Crystal	Symmetry	System	Functional	Remark	Result
Hf2SnSb3	P-4m2	neutral Sn vacancy, supercell size: 24 atoms	LDA+SOC	-	density of states within about 0.4 eV of the Fermi level 0.381 states/eV per atom
Hf3Zr2N5	Cm	neutral Zr vacancy (site 1 of 2), supercell size: 30 atoms	r²SCAN+SOC	-	density of states within about 0.4 eV of the Fermi level 0.290 states/eV per atom
Ta8PdIr23	P4/mmm	-	mBEEF	-	density of states within about 0.4 eV of the Fermi level 0.375 states/eV per atom
Sr2MgAg	Fm-3m	La substituting for Sr, 1 in 16	DFT-PBEsol	-	density of states within about 0.4 eV of the Fermi level 0.798 states/eV per atom
Au2Cu	P-62m	neutral Cu vacancy (site 2 of 2), supercell size: 27 atoms	DFT (LDA)	-	density of states within about 0.4 eV of the Fermi level 0.308 states/eV per atom
YIrAsO	P4/nmm	neutral N interstitial, 32-atom cell	r²SCAN+SOC	-	density of states within about 0.4 eV of the Fermi level 0.210 states/eV per atom
Ca2Pd4SnGe3	P-4m2	-	r²SCAN+SOC	-	density of states within about 0.4 eV of the Fermi level 0.459 states/eV per atom
WAl4	Cm	In incorporated on the Al sublattice (site 2 of 7), 1 of 24 replaced	DFT-PBEsol	-	density of states within about 0.4 eV of the Fermi level 0.339 states/eV per atom
Co3Ni2Cu5	P3m1	Pd incorporated on the Cu sublattice (site 2 of 5), 20% Pd-doped	HISS	-	density of states within about 0.4 eV of the Fermi level 0.316 states/eV per atom; spin polarisation near the Fermi level -27.03 %; net spin moment of the cell 7.462 μB; largest spin moment on one atom 1.908 μB
FeAl6	Cmcm	-	LAK	-	density of states within about 0.4 eV of the Fermi level 0.287 states/eV per atom
BaOs4Sb12	Im-3	neutral Xe interstitial, 34-atom cell	r²SCAN+D3(BJ)-ATM	doubtful: the cell, or its vacuum, may be too small for this result	density of states within about 0.4 eV of the Fermi level 0.312 states/eV per atom
UPdIn	P31m	neutral In vacancy, supercell size: 27 atoms	DFT-PBEsol	-	density of states within about 0.4 eV of the Fermi level 2.238 states/eV per atom; spin polarisation near the Fermi level 67.19 %; net spin moment of the cell 21.43 μB; largest spin moment on one atom 2.137 μB
YPdAl5	P4/mmm	Ag incorporated on the Pd sublattice, 1 of 4 replaced	SG4	-	density of states within about 0.4 eV of the Fermi level 0.330 states/eV per atom
La2Co2Si	R-3m	Al substituting for Co, 1 in 14	DFT-r2SCAN	-	density of states within about 0.4 eV of the Fermi level 0.939 states/eV per atom
Ca2MgCo2	C2/m	-	HISS	-	density of states within about 0.4 eV of the Fermi level 0.453 states/eV per atom; spin polarisation near the Fermi level -9.87 %; largest spin moment on one atom 1.993 μB
Ti2CF2	P-3m1	-	r²SCAN+D3(BJ)	-	density of states within about 0.4 eV of the Fermi level 0.319 states/eV per atom
Ru5NiAl6	P4/mmm	Fe incorporated on the Ru sublattice (site 3 of 3), 1 of 20 replaced	MGGAC	-	density of states within about 0.4 eV of the Fermi level 0.558 states/eV per atom; spin polarisation near the Fermi level -3.84 %; largest spin moment on one atom 2.858 μB
RuCl2Br	Cc	neutral Ru vacancy, supercell size: 32 atoms	HSE06+D3(BJ)	-	density of states within about 0.4 eV of the Fermi level 0.470 states/eV per atom
Y6AsSe5	C2/m	N substituting for Se (site 2 of 3), 1 in 15	DFT-r2SCAN	-	density of states within about 0.4 eV of the Fermi level 0.398 states/eV per atom
MgSc2HfN4	P2/m	-	DFT-PBEsol	-	density of states within about 0.4 eV of the Fermi level 0.065 states/eV per atom
Hf6InAl	P4/mmm	Pb incorporated on the Al sublattice, 1 of 4 replaced	vdW-DF3-opt1	-	density of states within about 0.4 eV of the Fermi level 0.840 states/eV per atom
TiTa3Nb2C3	P3m1	neutral Ta vacancy (site 1 of 3), supercell size: 36 atoms	DFT-HSE06	-	density of states within about 0.4 eV of the Fermi level 0.424 states/eV per atom
HfNiP	Pnma	Nb incorporated on the Hf sublattice, 1 of 8 replaced	optB88-vdW	-	density of states within about 0.4 eV of the Fermi level 0.491 states/eV per atom
SnGe	C2/m	-	DFT (LDA)	-	density of states within about 0.4 eV of the Fermi level 0.066 states/eV per atom